Computed values

VSbO5 in Cmcm by r2SCAN -> theoretical density 3.72 g/cm3, energy relative to the most stable decomposition products 21 meV per atom, E_coh 5.02 eV atom⁻¹
BiMgO(BO3) in Pnma by HSE06 -> theoretical VBM–CBM gap 4.4 eV
CaFH4La in #160 by r2SCAN -> cell volume per atom 12 Å³/atom
AgCdTeI in R3m by a fit to the RPA's screening (on r2SCAN's bands) -> range-separation parameter of the model dielectric function 1.15 Å⁻¹
AgAsOTh in #129 by HSE06 -> theoretical lowest direct bandgap 0.70 eV, theoretical density 9.81 g/cm3, energy relative to the most stable decomposition products -19 meV per atom
PRbZn in #194 by r2SCAN+rVV10 -> formation enthalpy -0.6 eV atom⁻¹
CoGa5Lu in #123 by PBEsol -> logarithmic average phonon frequency ω_log 15.5 meV, product λ⟨ω²⟩ of EPC constant and mean square phonon frequency 84 meV²
Nb3S6Sb in #193 by HSE06 -> theoretical VBM–CBM gap 0.5 eV
Cl6ILi in #148 by r2SCAN -> formation enthalpy -0.6 eV atom⁻¹
Be2Br3Cl2K in #5 by r2SCAN+rVV10 -> theoretical density 3.06 g/cm3, E_coh 3.50 eV atom⁻¹
Ag3Se2Tl in #12 by r2SCAN+rVV10 -> theoretical density 8.20 g/cm3, energy relative to the most stable decomposition products 5 meV per atom, E_coh 3.09 eV atom⁻¹
BN in #160 by a calculation of effective masses (r2SCAN on HSE06's structure, without spin-orbit coupling) -> mean hole effective mass mh* 0.98 m₀, m*_DOS,e 0.65 m₀, electron effective mass in the lightest direction 0.35 m₀, electron effective mass in the heaviest direction 0.89 m₀, energy separation to the next conduction band at the CBM 5.00 eV, hole density-of-states effective mass 5.77 m₀
Co3RhP8 in P1 by r2SCAN -> theoretical density 5.40 g/cm3, energy relative to the most stable decomposition products 20 meV per atom, E_coh 4.45 eV atom⁻¹
HgMg2 in #62 by r2SCAN -> formation enthalpy -0.2 eV atom⁻¹; vs experiment: HgMg2 (phase not stated): formation enthalpy = -79.9 kJ/mol (298 K, Knudsen effusion mass spectrometry)
tetragonal GeP in I4mm by PBEsol -> product λ⟨ω²⟩ of EPC constant and mean square phonon frequency 218 meV², logarithmic average phonon frequency ω_log 21.3 meV
Mg4Hg3P2 in P-3m1 by PBEsol -> cell volume per atom 20 Å³/atom
LuNaO8Se2 in #12 by HSE06 -> cell volume per atom 16 Å³/atom
Cs2NiP2 in Cmcm, temperature: 300 by Boltzmann equation in PET-MAD, on a structure that the potential relaxed and DFT didn't -> average lattice thermal conductivity at 300 K from the Boltzmann transport equation with a machine-learned potential 0.92 W/(m·K), κL along the highest-κL direction (BTE, MLIP, 300 K) 1.38 W/(m·K), κL along the lowest-κ direction at 300 K (MLIP, BTE) 0.57 W/(m·K), max-to-min anisotropy ratio of the phonon thermal conductivity at 300 K from BTE calculations with a machine-learned force field 2.43, κL,avg (300 K, isotopically pure, BTE, MLIP) 0.93 W/(m·K), mean ratio of phonon linewidth to phonon frequency at 300 K from the Boltzmann equation with MLIP force constants 3.4 %
Ca2SnS3 in P-3m1 by HSE06 -> net magnetic moment μ 0.0 Bohr magnetons per atom
anti-CdCl2-type CY2 by r2SCAN+rVV10 -> hyperbolic bandwidth 0.00 eV, chroma in the L*a*b* color space 9, L* 65, redness (a*) 3, b* color value (+ yellow, − blue) 9, lowest plasma energy ħω_p over all polarisations 1.73 eV
Ge5I2Te4 in #5 by vdW-DF-cx -> theoretical density 5.92 g/cm3, energy relative to the most stable decomposition products 15 meV per atom
O2SnTh2 in #139 by r2SCAN -> net magnetic moment μ 0.0 Bohr magnetons per atom
BaSr3Cu8O16 in Cmmm, temperature: 300 by Boltzmann equation in r2SCAN -> orientation-averaged phonon thermal conductivity at 300 K from r²SCAN Boltzmann transport calculations 10.77 W/(m·K), 300 K lattice thermal conductivity (LTC) in the lowest-κ direction from r2SCAN Boltzmann transport calculations 2.60 W/(m·K), lattice thermal conductivity anisotropy ratio κ_max/κ_min at 300 K (BTE, r2SCAN) 10.08, mean phonon Γ/ω at 300 K (r2SCAN BTE) 1.8 %
BiCaNa in #194 by r2SCAN -> cell volume per atom 30 Å³/atom
AlAsO3 in Pnma by G0W0 with the Bethe-Salpeter equation (from r2SCAN) -> lowest G₀W₀-BSE excitation energy at Q = 0 5.14 eV, theoretical binding energy of the exciton associated with the optical gap 0.62 eV
B3F12K2Na in #5 by r2SCAN+rVV10 -> net magnetic moment μ 0.0 Bohr magnetons per atom
AlMo2O8Tl in #164 by r2SCAN, of the electrons alone, at long wavelengths -> refractive index n 1.805, Δn 0.057
Ge3Ru2Y3 in #63 by r2SCAN+rVV10, from the Fermi surface -> mean plasma frequency 2.18 eV
Na2SiTe3 in #2 by r2SCAN+rVV10 -> theoretical density 4.11 g/cm3, energy relative to the most stable decomposition products 40 meV per atom, E_coh 3.06 eV atom⁻¹
CuIr2Te4 in #10 by r2SCAN -> cell volume per atom 23 Å³/atom
B2 BrTl by r2SCAN -> theoretical density 7.39 g/cm3, E_coh 2.68 eV atom⁻¹; vs experiment: density = 7.453 g/cm³ (CsCl type, powder, 301 K, X-ray diffraction), cohesive energy = 2.4 eV per atom
Rb3CrN3 in P-1 by r2SCAN -> net magnetic moment μ 0.0 Bohr magnetons per atom